Relaxed structures from a DFT study of these cases:
- a 2-atom Bi cluster on hydroxylated monoclinic HfO2(-111), with 2.3 terminal OH and 2.3 bridging OH per nm²
- a single Bi adatom on hydroxylated monoclinic HfO2(-111), with 2.3 terminal OH and 2.3 bridging OH per nm²
- a 3-atom Bi cluster on hydroxylated monoclinic HfO2(-111), with 2.3 terminal OH and 2.3 bridging OH per nm²
- a 4-atom Bi cluster on hydroxylated monoclinic HfO2(-111), with 2.3 terminal OH and 2.3 bridging OH per nm²
- a 5-atom Bi cluster on hydroxylated monoclinic HfO2(-111), with 2.3 terminal OH and 2.3 bridging OH per nm²
- a 6-atom Bi cluster on hydroxylated monoclinic HfO2(-111), with 2.3 terminal OH and 2.3 bridging OH per nm²

They can include metastable forms and reference structures, such as a clean host or a free molecule. Learned potentials proposed many of the starting structures, and made any amorphous part.

A slab (Bi6H12Hf36O78), relaxed in r2SCAN+rVV10 with the first 45 atoms held:
132
Lattice="11.8704 0 0 -4.9449 11.0328 0 0 0 29.8" pbc="T T F"
H 5.752 0.768 2.002
H 0.146 4.445 2.002
H 6.412 8.123 2.002
O 6.536 0.736 2.554
O 0.931 4.414 2.554
O 7.197 8.091 2.554
H 7.313 2.318 2.788
H 1.708 5.995 2.788
H -3.897 9.673 2.788
O 7.826 3.063 3.194
O 2.221 6.74 3.194
O -3.384 10.418 3.194
O 10.59 0.437 3.717
O 4.985 4.115 3.717
O -0.62 7.792 3.717
O 4.18 0.523 3.891
O -1.425 4.201 3.891
O 4.84 7.878 3.891
O 1.743 1.993 4.308
Hf 9.5 2.306 4.263
O 8.008 5.67 4.308
Hf 3.895 5.984 4.263
O 2.403 9.348 4.308
Hf -1.71 9.662 4.263
Hf 6.26 0.164 4.484
O 8.253 0.694 4.527
Hf 3.756 2.563 4.467
Hf 0.655 3.842 4.484
O 2.648 4.372 4.527
Hf -1.849 6.241 4.467
Hf 6.92 7.519 4.484
O -2.957 8.05 4.527
Hf 4.416 9.918 4.467
Hf 0.508 0.409 4.787
Hf 6.773 4.087 4.787
Hf 1.168 7.764 4.787
O 5.818 2.115 5.187
O 0.212 5.793 5.187
O 6.478 9.47 5.187
O -0.556 2.245 5.378
O 5.71 5.923 5.378
O 0.105 9.6 5.378
O 8.502 3.201 5.728
O 2.897 6.879 5.728
O -2.708 10.556 5.728
O 3.703 2.766 6.433
O -1.905 6.452 6.439
O 4.359 10.117 6.429
O 6.614 0.157 6.789
O 1.002 3.841 6.8
O 7.281 7.499 6.795
O 0.2 0.301 6.944
O 6.472 3.971 6.942
O 0.863 7.652 6.944
Hf 5.491 1.977 7.29
Hf -0.127 5.668 7.31
Hf 6.161 9.33 7.29
Hf 5.998 5.955 7.541
O 4.225 0.415 7.608
Hf -0.278 2.288 7.577
O -1.391 4.093 7.606
O 4.887 7.764 7.608
Hf 0.387 9.637 7.566
O 9.615 1.68 7.677
O 4.014 5.354 7.661
Hf 2.911 7.167 7.738
O -1.578 9.036 7.685
Hf -2.697 10.851 7.746
Hf 8.518 3.496 7.756
Hf 8.363 0.11 7.973
Hf 2.752 3.796 7.976
Hf -2.835 7.469 8.007
O 1.773 1.804 8.322
O 2.437 9.144 8.327
O 8.031 5.47 8.354
O 7.227 1.948 8.536
O 1.621 5.638 8.531
O -3.966 9.312 8.494
O 4.563 2.999 8.849
O 5.201 10.35 8.828
O -1.056 6.658 8.887
O -0.292 2.558 9.605
O 5.956 6.184 9.574
O 0.401 9.926 9.596
O 8.807 3.505 9.932
O 3.216 7.188 9.901
O -2.392 10.896 9.918
O 2.426 3.688 10.062
O -3.202 7.348 10.089
O 3.078 10.999 10.072
Hf 1.45 1.684 10.453
Hf 7.724 5.356 10.489
Hf 2.148 9.016 10.455
Hf 7.605 1.929 10.748
O 6.257 8.73 10.706
Hf 4.503 3.228 10.804
Hf 1.975 5.612 10.768
Hf -3.616 9.294 10.787
Hf 5.158 10.551 10.787
O 0.23 0.085 10.935
O 5.622 1.396 10.858
O 0.016 5.072 10.912
Hf -1.12 6.916 10.891
O 6.522 3.76 11.032
Hf 5.014 7.155 11.037
O 0.924 7.451 10.985
Hf -0.628 10.853 11.093
Hf -1.287 3.499 11.179
O -1.543 8.943 11.345
O 9.631 1.518 11.387
O 4.038 5.248 11.436
O 3.252 1.723 11.494
O -2.372 5.354 11.468
O 3.927 9.004 11.56
O 0.486 2.604 12.067
O 6.683 6.395 12.098
O 1.178 10.005 12.08
H 1.729 10.746 12.414
H 7.197 7.133 12.509
H 0.993 3.232 12.601
O -3.943 8.796 12.724
O 7.454 1.286 12.823
O 1.865 5.074 12.848
H 8.39 1.24 13.074
H 2.795 5.017 13.11
H -3.181 8.843 13.312
Bi 3.596 0.47 14.357
Bi 9.949 3.774 14.378
Bi -1.618 6.769 14.416
Bi 0.413 9.194 14.562
Bi 6.378 1.081 14.949
Bi 0.676 5.044 14.904

A slab (Bi6H12Hf36O78), relaxed in r2SCAN+rVV10 with the first 45 atoms held:
132
Lattice="11.8704 0 0 -4.9449 11.0328 0 0 0 29.8" pbc="T T F"
H 5.752 0.768 2.002
H 0.146 4.445 2.002
H 6.412 8.123 2.002
O 6.536 0.736 2.554
O 0.931 4.414 2.554
O 7.197 8.091 2.554
H 7.313 2.318 2.788
H 1.708 5.995 2.788
H -3.897 9.673 2.788
O 7.826 3.063 3.194
O 2.221 6.74 3.194
O -3.384 10.418 3.194
O 10.59 0.437 3.717
O 4.985 4.115 3.717
O -0.62 7.792 3.717
O 4.18 0.523 3.891
O -1.425 4.201 3.891
O 4.84 7.878 3.891
O 1.743 1.993 4.308
Hf 9.5 2.306 4.263
O 8.008 5.67 4.308
Hf 3.895 5.984 4.263
O 2.403 9.348 4.308
Hf -1.71 9.662 4.263
Hf 6.26 0.164 4.484
O 8.253 0.694 4.527
Hf 3.756 2.563 4.467
Hf 0.655 3.842 4.484
O 2.648 4.372 4.527
Hf -1.849 6.241 4.467
Hf 6.92 7.519 4.484
O -2.957 8.05 4.527
Hf 4.416 9.918 4.467
Hf 0.508 0.409 4.787
Hf 6.773 4.087 4.787
Hf 1.168 7.764 4.787
O 5.818 2.115 5.187
O 0.212 5.793 5.187
O 6.478 9.47 5.187
O -0.556 2.245 5.378
O 5.71 5.923 5.378
O 0.105 9.6 5.378
O 8.502 3.201 5.728
O 2.897 6.879 5.728
O -2.708 10.556 5.728
O 3.703 2.768 6.434
O -1.905 6.448 6.434
O 4.36 10.126 6.436
O 6.613 0.148 6.792
O 1.005 3.828 6.787
O 7.27 7.505 6.789
O 0.206 0.299 6.943
O 6.472 3.975 6.942
O 0.866 7.652 6.941
Hf 5.495 1.979 7.298
Hf -0.115 5.659 7.297
Hf 6.148 9.339 7.301
Hf 5.995 5.955 7.546
Hf 0.391 9.632 7.547
O 4.228 0.414 7.622
Hf -0.272 2.28 7.553
O -1.382 4.093 7.615
O 4.886 7.768 7.621
O 9.624 1.683 7.691
O 4.017 5.359 7.675
O -1.588 9.037 7.676
Hf -2.695 10.849 7.749
Hf 8.514 3.497 7.753
Hf 2.908 7.173 7.752
Hf 8.364 0.11 7.996
Hf 2.755 3.793 7.983
Hf -2.853 7.471 7.986
O 1.771 1.795 8.348
O 8.03 5.477 8.354
O 2.424 9.148 8.356
O 7.242 1.95 8.509
O 1.63 5.626 8.507
O -3.972 9.306 8.507
O 4.547 3.003 8.849
O -1.06 6.682 8.852
O 5.203 10.35 8.856
O -0.271 2.552 9.58
O 5.987 6.218 9.579
O 0.374 9.884 9.58
O 8.797 3.546 9.928
O 3.189 7.199 9.919
O -2.406 10.884 9.918
O 2.43 3.659 10.083
O -3.184 7.34 10.086
O 3.075 11 10.096
Hf 1.474 1.686 10.491
Hf 7.731 5.367 10.512
Hf 2.121 9.036 10.513
O 5.588 1.394 10.735
O 6.251 8.748 10.749
Hf 7.586 1.929 10.801
Hf 4.493 3.215 10.813
O -0.017 5.075 10.755
Hf 1.978 5.604 10.799
Hf -1.116 6.898 10.815
Hf -3.626 9.287 10.799
Hf 5.14 10.563 10.838
O 0.246 0.101 10.978
O 6.505 3.774 11.005
Hf 4.997 7.145 11.038
O 0.9 7.447 11.017
Hf -0.602 10.827 11.04
Hf -1.275 3.483 11.053
O 9.666 1.576 11.327
O 4.049 5.251 11.412
O -1.559 8.93 11.412
O 3.262 1.666 11.577
O -2.347 5.36 11.575
O 3.908 8.995 11.575
O 0.442 2.709 12.094
O 6.674 6.393 12.108
O 1.071 10.071 12.105
H 0.951 3.488 12.462
H 7.191 7.139 12.507
H 1.592 10.82 12.501
O 7.323 1.333 12.723
O 1.7 4.986 12.728
O -3.901 8.719 12.745
H 8.11 1.291 13.282
H 2.491 4.938 13.271
H -3.102 8.689 13.278
Bi 5.897 10.949 14.137
Bi 10.322 2.845 14.661
Bi 1.195 1.691 15.029
Bi 5.129 10.284 17.01
Bi 9.593 2.163 17.549
Bi 0.463 1.002 17.933

A slab (Bi6H12Hf36O78), relaxed in r2SCAN+rVV10 with the first 45 atoms held:
132
Lattice="11.8704 0 0 -4.9449 11.0328 0 0 0 29.8" pbc="T T F"
H 5.752 0.768 2.002
H 0.146 4.445 2.002
H 6.412 8.123 2.002
O 6.536 0.736 2.554
O 0.931 4.414 2.554
O 7.197 8.091 2.554
H 7.313 2.318 2.788
H 1.708 5.995 2.788
H -3.897 9.673 2.788
O 7.826 3.063 3.194
O 2.221 6.74 3.194
O -3.384 10.418 3.194
O 10.59 0.437 3.717
O 4.985 4.115 3.717
O -0.62 7.792 3.717
O 4.18 0.523 3.891
O -1.425 4.201 3.891
O 4.84 7.878 3.891
O 1.743 1.993 4.308
Hf 9.5 2.306 4.263
O 8.008 5.67 4.308
Hf 3.895 5.984 4.263
O 2.403 9.348 4.308
Hf -1.71 9.662 4.263
Hf 6.26 0.164 4.484
O 8.253 0.694 4.527
Hf 3.756 2.563 4.467
Hf 0.655 3.842 4.484
O 2.648 4.372 4.527
Hf -1.849 6.241 4.467
Hf 6.92 7.519 4.484
O -2.957 8.05 4.527
Hf 4.416 9.918 4.467
Hf 0.508 0.409 4.787
Hf 6.773 4.087 4.787
Hf 1.168 7.764 4.787
O 5.818 2.115 5.187
O 0.212 5.793 5.187
O 6.478 9.47 5.187
O -0.556 2.245 5.378
O 5.71 5.923 5.378
O 0.105 9.6 5.378
O 8.502 3.201 5.728
O 2.897 6.879 5.728
O -2.708 10.556 5.728
O 3.704 2.766 6.432
O -1.905 6.452 6.44
O 4.359 10.118 6.43
O 6.615 0.156 6.79
O 1.001 3.84 6.799
O 7.281 7.498 6.795
O 0.199 0.3 6.943
O 6.473 3.971 6.942
O 0.863 7.653 6.943
Hf 5.491 1.976 7.289
Hf -0.127 5.668 7.311
Hf 6.161 9.33 7.291
Hf 5.999 5.954 7.542
O 4.224 0.414 7.608
Hf -0.279 2.287 7.576
O -1.39 4.091 7.605
O 4.887 7.764 7.606
Hf 0.387 9.636 7.566
O 9.614 1.678 7.678
O 4.015 5.355 7.663
Hf 2.911 7.169 7.738
O -1.578 9.034 7.689
Hf -2.697 10.849 7.745
Hf 8.519 3.495 7.756
Hf 8.363 0.11 7.974
Hf 2.752 3.797 7.972
Hf -2.834 7.468 8.009
O 1.772 1.803 8.32
O 2.437 9.144 8.33
O 8.033 5.466 8.356
O 7.226 1.948 8.537
O 1.623 5.639 8.528
O -3.966 9.311 8.495
O 4.56 2.996 8.844
O 5.2 10.348 8.831
O -1.056 6.654 8.89
O -0.295 2.551 9.605
O 5.961 6.189 9.572
O 0.4 9.921 9.595
O 8.81 3.5 9.933
O 3.216 7.19 9.9
O -2.393 10.89 9.916
O 2.425 3.688 10.056
O -3.201 7.346 10.091
O 3.077 11 10.073
Hf 1.45 1.68 10.449
Hf 7.726 5.354 10.491
Hf 2.147 9.016 10.46
Hf 7.602 1.929 10.748
O 6.257 8.731 10.711
O 5.619 1.394 10.848
Hf 4.503 3.229 10.796
Hf 1.978 5.611 10.762
Hf -3.616 9.29 10.79
Hf 5.157 10.552 10.791
O 0.23 0.084 10.937
O 0.019 5.069 10.911
Hf -1.12 6.912 10.897
O 6.52 3.759 11.022
Hf 5.014 7.154 11.035
O 0.925 7.449 10.984
Hf -0.632 10.853 11.087
Hf -1.283 3.497 11.182
O -1.541 8.938 11.347
O 9.62 1.515 11.406
O 4.042 5.245 11.426
O 3.253 1.724 11.482
O -2.372 5.347 11.476
O 3.927 9.003 11.561
O 0.5 2.604 12.062
O 6.681 6.39 12.099
O 1.171 10.007 12.087
H 1.716 10.75 12.428
H 7.196 7.126 12.511
H 1.002 3.241 12.59
O -3.938 8.785 12.727
O 7.407 1.329 12.833
O 1.89 5.077 12.842
H 8.332 1.269 13.12
H 2.825 5.014 13.088
H -3.176 8.827 13.314
Bi 3.46 0.46 14.295
Bi 10.092 3.717 14.389
Bi -1.576 6.753 14.413
Bi 0.359 9.272 14.598
Bi 6.192 1.235 14.895
Bi 0.749 5.085 14.911

A slab (Bi6H12Hf36O78), relaxed in r2SCAN+rVV10 with the first 45 atoms held:
132
Lattice="11.8704 0 0 -4.9449 11.0328 0 0 0 29.8" pbc="T T F"
H 5.752 0.768 2.002
H 0.146 4.445 2.002
H 6.412 8.123 2.002
O 6.536 0.736 2.554
O 0.931 4.414 2.554
O 7.197 8.091 2.554
H 7.313 2.318 2.788
H 1.708 5.995 2.788
H -3.897 9.673 2.788
O 7.826 3.063 3.194
O 2.221 6.74 3.194
O -3.384 10.418 3.194
O 10.59 0.437 3.717
O 4.985 4.115 3.717
O -0.62 7.792 3.717
O 4.18 0.523 3.891
O -1.425 4.201 3.891
O 4.84 7.878 3.891
O 1.743 1.993 4.308
Hf 9.5 2.306 4.263
O 8.008 5.67 4.308
Hf 3.895 5.984 4.263
O 2.403 9.348 4.308
Hf -1.71 9.662 4.263
Hf 6.26 0.164 4.484
O 8.253 0.694 4.527
Hf 3.756 2.563 4.467
Hf 0.655 3.842 4.484
O 2.648 4.372 4.527
Hf -1.849 6.241 4.467
Hf 6.92 7.519 4.484
O -2.957 8.05 4.527
Hf 4.416 9.918 4.467
Hf 0.508 0.409 4.787
Hf 6.773 4.087 4.787
Hf 1.168 7.764 4.787
O 5.818 2.115 5.187
O 0.212 5.793 5.187
O 6.478 9.47 5.187
O -0.556 2.245 5.378
O 5.71 5.923 5.378
O 0.105 9.6 5.378
O 8.502 3.201 5.728
O 2.897 6.879 5.728
O -2.708 10.556 5.728
O 3.7 2.768 6.433
O -1.905 6.446 6.435
O 4.359 10.121 6.435
O 6.614 0.147 6.788
O 1.007 3.827 6.787
O 7.271 7.505 6.791
O 0.205 0.297 6.94
O 6.47 3.979 6.942
O 0.865 7.652 6.94
Hf 5.493 1.979 7.295
Hf -0.113 5.657 7.296
Hf 6.148 9.335 7.3
Hf -0.269 2.277 7.546
Hf 0.39 9.633 7.542
O 4.224 0.413 7.614
O -1.379 4.092 7.617
Hf 5.995 5.958 7.565
O 4.885 7.767 7.621
O 9.626 1.683 7.678
Hf 8.512 3.497 7.75
O 4.02 5.359 7.682
O -1.589 9.037 7.675
Hf -2.698 10.85 7.75
Hf 2.911 7.17 7.755
Hf 8.365 0.116 7.989
Hf 2.755 3.792 7.985
Hf -2.851 7.471 7.986
O 1.77 1.794 8.35
O 8.035 5.477 8.352
O 2.426 9.148 8.353
O 7.237 1.954 8.502
O 1.633 5.629 8.507
O -3.976 9.305 8.513
O 4.546 3.002 8.844
O -1.057 6.684 8.847
O 5.209 10.352 8.853
O -0.277 2.538 9.575
O 5.986 6.219 9.602
O 0.371 9.889 9.574
O 8.803 3.53 9.918
O 3.203 7.201 9.936
O -2.407 10.881 9.92
O 2.419 3.65 10.082
O -3.179 7.337 10.09
O 3.077 11.021 10.08
Hf 1.469 1.686 10.507
Hf 7.734 5.358 10.505
Hf 2.113 9.036 10.496
O 5.593 1.386 10.738
O -0.007 5.069 10.735
Hf 7.585 1.931 10.799
Hf 4.491 3.207 10.807
Hf 1.988 5.601 10.801
Hf -1.111 6.887 10.81
O 6.253 8.75 10.792
Hf -3.623 9.286 10.794
Hf 5.145 10.587 10.83
O 0.246 0.098 10.985
Hf -1.261 3.474 11.034
O 6.505 3.767 11
O 0.901 7.445 11.01
Hf -0.604 10.825 11.037
Hf 4.996 7.153 11.097
O 9.657 1.583 11.396
O 4.058 5.219 11.388
O -1.55 8.924 11.407
O 3.887 9.044 11.543
O 3.26 1.66 11.579
O -2.336 5.34 11.573
O 0.409 2.705 12.102
O 6.727 6.362 12.104
O 1.072 10.07 12.104
H 0.926 3.456 12.499
H 7.227 7.089 12.539
H 1.589 10.833 12.48
O 7.305 1.334 12.728
O 1.695 4.991 12.727
O -3.853 8.764 12.772
H -3.018 8.706 13.246
H 8.1 1.257 13.267
H 2.49 4.937 13.265
Bi 5.611 9.937 14.067
Bi 4.122 7.348 14.334
Bi 2.889 9.869 15.399
Bi 7.089 9.537 16.674
Bi 5.723 6.876 16.885
Bi 4.403 9.335 18.012

A slab (Bi6H12Hf36O78), relaxed in r2SCAN+rVV10 with the first 45 atoms held:
132
Lattice="11.8704 0 0 -4.9449 11.0328 0 0 0 29.8" pbc="T T F"
H 5.752 0.768 2.002
H 0.146 4.445 2.002
H 6.412 8.123 2.002
O 6.536 0.736 2.554
O 0.931 4.414 2.554
O 7.197 8.091 2.554
H 7.313 2.318 2.788
H 1.708 5.995 2.788
H -3.897 9.673 2.788
O 7.826 3.063 3.194
O 2.221 6.74 3.194
O -3.384 10.418 3.194
O 10.59 0.437 3.717
O 4.985 4.115 3.717
O -0.62 7.792 3.717
O 4.18 0.523 3.891
O -1.425 4.201 3.891
O 4.84 7.878 3.891
O 1.743 1.993 4.308
Hf 9.5 2.306 4.263
O 8.008 5.67 4.308
Hf 3.895 5.984 4.263
O 2.403 9.348 4.308
Hf -1.71 9.662 4.263
Hf 6.26 0.164 4.484
O 8.253 0.694 4.527
Hf 3.756 2.563 4.467
Hf 0.655 3.842 4.484
O 2.648 4.372 4.527
Hf -1.849 6.241 4.467
Hf 6.92 7.519 4.484
O -2.957 8.05 4.527
Hf 4.416 9.918 4.467
Hf 0.508 0.409 4.787
Hf 6.773 4.087 4.787
Hf 1.168 7.764 4.787
O 5.818 2.115 5.187
O 0.212 5.793 5.187
O 6.478 9.47 5.187
O -0.556 2.245 5.378
O 5.71 5.923 5.378
O 0.105 9.6 5.378
O 8.502 3.201 5.728
O 2.897 6.879 5.728
O -2.708 10.556 5.728
O 3.699 2.767 6.434
O -1.905 6.449 6.438
O 4.361 10.125 6.434
O 6.613 0.148 6.784
O 1.006 3.829 6.79
O 7.276 7.504 6.79
O 0.205 0.3 6.941
O 6.469 3.975 6.94
O 0.866 7.653 6.943
Hf 5.492 1.978 7.295
Hf -0.12 5.661 7.305
Hf 6.154 9.335 7.297
Hf 5.996 5.957 7.542
Hf 0.392 9.634 7.547
O 4.224 0.414 7.615
Hf -0.27 2.281 7.555
O -1.382 4.09 7.618
O 4.883 7.769 7.609
O 9.626 1.683 7.677
O 4.017 5.359 7.673
Hf 2.909 7.171 7.749
O -1.582 9.037 7.682
Hf 8.513 3.492 7.755
Hf -2.698 10.849 7.75
Hf 8.362 0.119 7.983
Hf 2.755 3.792 7.983
Hf -2.844 7.471 7.997
O 2.435 9.153 8.349
O 1.769 1.797 8.351
O 8.032 5.472 8.353
O 7.234 1.947 8.504
O 1.63 5.626 8.513
O -3.972 9.308 8.504
O 4.548 3.004 8.847
O 5.208 10.365 8.846
O -1.059 6.672 8.868
O -0.279 2.546 9.591
O 5.974 6.215 9.571
O 0.391 9.907 9.576
O 8.802 3.51 9.923
O 3.208 7.206 9.915
O -2.406 10.883 9.92
O 2.423 3.656 10.086
O -3.186 7.342 10.091
O 3.089 11.014 10.086
Hf 1.47 1.679 10.504
Hf 7.715 5.355 10.494
Hf 2.139 9.044 10.494
O 5.598 1.39 10.745
O 6.248 8.746 10.723
Hf 7.591 1.925 10.808
Hf 4.493 3.208 10.81
O -0.008 5.074 10.798
Hf 1.987 5.606 10.784
Hf -3.624 9.283 10.808
Hf 5.155 10.566 10.811
Hf -1.125 6.892 10.854
O 0.911 7.457 10.947
O 0.239 0.092 10.998
O 6.502 3.767 11.007
Hf 5.004 7.151 11.04
Hf -0.604 10.829 11.035
Hf -1.265 3.468 11.074
O 9.665 1.565 11.417
O 4.052 5.244 11.399
O -1.547 8.937 11.406
O -2.382 5.337 11.525
O 3.265 1.663 11.573
O 3.921 9.019 11.578
O 0.45 2.688 12.097
O 6.675 6.386 12.098
O 1.074 10.059 12.109
H 0.96 3.414 12.522
H 7.189 7.147 12.486
H 1.591 10.81 12.507
O 7.304 1.328 12.735
O 7.929 8.678 12.715
O 1.747 5.073 12.761
H 2.584 5.019 13.234
H 8.093 1.291 13.282
H -3.213 8.623 13.346
Bi 0.365 7.513 14.09
Bi -1.289 4.991 14.369
Bi -1.673 9.088 15.776
Bi 8.49 6.613 15.887
Bi 0.823 5.555 16.375
Bi -1.267 7.097 17.981

A slab (Bi6H12Hf36O78), relaxed in PBEsol with the first 45 atoms held:
132
Lattice="11.8704 0 0 -4.9449 11.0328 0 0 0 29.8" pbc="T T F"
H 5.752 0.768 2.002
H 0.146 4.445 2.002
H 6.412 8.123 2.002
O 6.536 0.736 2.554
O 0.931 4.414 2.554
O 7.197 8.091 2.554
H 7.313 2.318 2.788
H 1.708 5.995 2.788
H -3.897 9.673 2.788
O 7.826 3.063 3.194
O 2.221 6.74 3.194
O -3.384 10.418 3.194
O 10.59 0.437 3.717
O 4.985 4.115 3.717
O -0.62 7.792 3.717
O 4.18 0.523 3.891
O -1.425 4.201 3.891
O 4.84 7.878 3.891
O 1.743 1.993 4.308
Hf 9.5 2.306 4.263
O 8.008 5.67 4.308
Hf 3.895 5.984 4.263
O 2.403 9.348 4.308
Hf -1.71 9.662 4.263
Hf 6.26 0.164 4.484
O 8.253 0.694 4.527
Hf 3.756 2.563 4.467
Hf 0.655 3.842 4.484
O 2.648 4.372 4.527
Hf -1.849 6.241 4.467
Hf 6.92 7.519 4.484
O -2.957 8.05 4.527
Hf 4.416 9.918 4.467
Hf 0.508 0.409 4.787
Hf 6.773 4.087 4.787
Hf 1.168 7.764 4.787
O 5.818 2.115 5.187
O 0.212 5.793 5.187
O 6.478 9.47 5.187
O -0.556 2.245 5.378
O 5.71 5.923 5.378
O 0.105 9.6 5.378
O 8.502 3.201 5.728
O 2.897 6.879 5.728
O -2.708 10.556 5.728
O 3.706 2.769 6.431
O -1.904 6.454 6.438
O 4.362 10.123 6.429
O 6.615 0.16 6.791
O 1 3.843 6.8
O 7.281 7.502 6.795
O 0.204 0.302 6.941
O 6.476 3.973 6.939
O 0.866 7.654 6.941
Hf 5.49 1.973 7.283
Hf -0.129 5.665 7.303
Hf 6.16 9.328 7.284
Hf 6.003 5.959 7.539
O 4.221 0.415 7.599
Hf -0.275 2.29 7.577
O -1.393 4.091 7.601
O 4.884 7.766 7.596
Hf 0.391 9.641 7.568
O 9.616 1.683 7.684
O 4.017 5.358 7.668
Hf 2.907 7.171 7.738
O -1.576 9.039 7.697
Hf -2.701 10.851 7.746
Hf 8.515 3.497 7.757
Hf 8.365 0.115 7.976
Hf 2.754 3.802 7.974
Hf -2.832 7.473 8.009
O 1.768 1.806 8.324
O 2.434 9.147 8.33
O 8.026 5.469 8.357
O 7.226 1.95 8.539
O 1.622 5.639 8.526
O -3.966 9.311 8.497
O 4.56 2.995 8.839
O 5.202 10.347 8.826
O -1.056 6.653 8.88
O -0.3 2.552 9.607
O 5.959 6.204 9.568
O 0.399 9.929 9.596
O 8.808 3.506 9.936
O 3.214 7.191 9.899
O -2.395 10.895 9.92
O 2.43 3.691 10.052
O -3.197 7.347 10.084
O 3.084 11.007 10.068
Hf 1.444 1.681 10.453
Hf 7.721 5.361 10.493
Hf 2.144 9.021 10.46
Hf 7.603 1.936 10.741
Hf 1.979 5.619 10.748
O 6.259 8.743 10.717
Hf 4.499 3.227 10.79
Hf -3.611 9.294 10.781
Hf 5.154 10.553 10.784
O 5.618 1.404 10.85
O 0.017 5.078 10.906
Hf -1.123 6.912 10.886
O 0.231 0.085 10.956
O 6.516 3.765 11.02
Hf 5.019 7.159 11.037
O 0.923 7.452 10.98
Hf -0.629 10.857 11.097
Hf -1.281 3.503 11.184
O -1.542 8.939 11.339
O 9.614 1.522 11.419
O 4.036 5.251 11.435
O 3.253 1.727 11.484
O -2.372 5.352 11.479
O 3.931 9.009 11.548
O 0.508 2.632 12.059
O 6.688 6.412 12.085
O 1.182 10.02 12.081
H 1.73 10.791 12.419
H 1.028 3.325 12.53
H 7.217 7.19 12.47
O 7.942 8.694 12.701
O 7.399 1.272 12.819
O 1.892 5.013 12.816
H 2.849 4.957 13.027
H 8.342 1.209 13.086
H -3.127 8.672 13.259
Bi 3.477 0.419 14.277
Bi 10.124 3.715 14.395
Bi -1.55 6.738 14.419
Bi 0.375 9.225 14.572
Bi 6.207 1.161 14.899
Bi 0.781 5.08 14.896

A slab (Bi6H12Hf36O78), relaxed in rev-vdW-DF2 with the first 45 atoms held:
132
Lattice="11.8704 0 0 -4.9449 11.0328 0 0 0 29.8" pbc="T T F"
H 5.752 0.768 2.002
H 0.146 4.445 2.002
H 6.412 8.123 2.002
O 6.536 0.736 2.554
O 0.931 4.414 2.554
O 7.197 8.091 2.554
H 7.313 2.318 2.788
H 1.708 5.995 2.788
H -3.897 9.673 2.788
O 7.826 3.063 3.194
O 2.221 6.74 3.194
O -3.384 10.418 3.194
O 10.59 0.437 3.717
O 4.985 4.115 3.717
O -0.62 7.792 3.717
O 4.18 0.523 3.891
O -1.425 4.201 3.891
O 4.84 7.878 3.891
O 1.743 1.993 4.308
Hf 9.5 2.306 4.263
O 8.008 5.67 4.308
Hf 3.895 5.984 4.263
O 2.403 9.348 4.308
Hf -1.71 9.662 4.263
Hf 6.26 0.164 4.484
O 8.253 0.694 4.527
Hf 3.756 2.563 4.467
Hf 0.655 3.842 4.484
O 2.648 4.372 4.527
Hf -1.849 6.241 4.467
Hf 6.92 7.519 4.484
O -2.957 8.05 4.527
Hf 4.416 9.918 4.467
Hf 0.508 0.409 4.787
Hf 6.773 4.087 4.787
Hf 1.168 7.764 4.787
O 5.818 2.115 5.187
O 0.212 5.793 5.187
O 6.478 9.47 5.187
O -0.556 2.245 5.378
O 5.71 5.923 5.378
O 0.105 9.6 5.378
O 8.502 3.201 5.728
O 2.897 6.879 5.728
O -2.708 10.556 5.728
O 3.699 2.765 6.447
O 4.355 10.119 6.444
O -1.909 6.451 6.454
O 6.618 0.157 6.806
O 1.005 3.839 6.816
O 7.283 7.498 6.811
O 0.2 0.297 6.96
O 6.473 3.968 6.958
O 0.863 7.649 6.96
Hf 5.491 1.975 7.305
Hf -0.127 5.666 7.326
Hf 6.16 9.329 7.306
O 4.221 0.412 7.631
Hf -0.276 2.285 7.604
O -1.393 4.089 7.629
Hf 6 5.954 7.567
O 4.883 7.763 7.63
Hf 0.39 9.635 7.594
O 9.614 1.674 7.697
O 4.013 5.35 7.681
O -1.579 9.027 7.706
Hf 8.512 3.489 7.775
Hf 2.904 7.164 7.758
Hf -2.703 10.842 7.764
Hf 8.361 0.104 8.009
Hf 2.751 3.791 8.007
Hf -2.838 7.461 8.04
O 1.772 1.797 8.357
O 8.03 5.463 8.39
O 2.434 9.141 8.367
O -3.971 9.304 8.533
O 7.223 1.944 8.575
O 1.617 5.632 8.566
O 4.565 2.991 8.882
O -1.052 6.649 8.923
O 5.205 10.342 8.869
O -0.302 2.541 9.647
O 5.954 6.182 9.613
O 0.385 9.901 9.637
O 3.214 7.183 9.941
O 8.814 3.499 9.974
O -2.391 10.88 9.959
O 2.425 3.678 10.104
O -3.201 7.335 10.138
O 3.078 10.993 10.121
Hf 1.447 1.671 10.5
Hf 7.725 5.346 10.542
Hf 2.138 9.011 10.517
Hf 7.605 1.923 10.809
Hf 4.501 3.216 10.846
Hf 1.98 5.605 10.821
O 6.256 8.72 10.756
Hf 5.153 10.54 10.842
O 5.617 1.385 10.899
Hf -1.124 6.899 10.939
Hf -3.616 9.282 10.851
O 0.229 0.077 11.009
O 0.014 5.058 10.966
O 6.519 3.754 11.088
Hf 5.011 7.142 11.097
O 0.919 7.439 11.051
Hf -1.286 3.484 11.245
Hf -0.632 10.84 11.155
O -1.547 8.921 11.421
O 9.623 1.509 11.474
O 4.041 5.235 11.495
O 3.25 1.711 11.559
O -2.378 5.338 11.565
O 3.926 8.993 11.629
O 0.504 2.603 12.132
O 6.68 6.382 12.165
O 1.163 10.001 12.151
H 1.709 10.747 12.516
H 1.022 3.266 12.637
H 7.198 7.135 12.578
O 7.917 8.757 12.795
O 7.393 1.318 12.899
O 1.892 5.05 12.908
H 2.84 4.987 13.145
H 8.319 1.244 13.209
H -3.186 8.787 13.393
Bi 3.382 0.464 14.376
Bi 10.083 3.681 14.498
Bi -1.596 6.739 14.561
Bi 0.317 9.282 14.815
Bi 6.12 1.272 14.99
Bi 0.756 5.059 15.031
